formula, space group, case, theory, Eg (r2SCAN starting point of G0W0) [eV]
BaAg2SiS4, I-42m, -, derived from DFT (r2SCAN), 1.42
Ag2CuAsO4, P1, -, derived from DFT (r2SCAN), 0.31
Ga2V2S5, P-3m1, start: r²SCAN, DFT (r2SCAN), 0.49
NiPtS2, Pmna, -, derived from DFT (r2SCAN), 0.15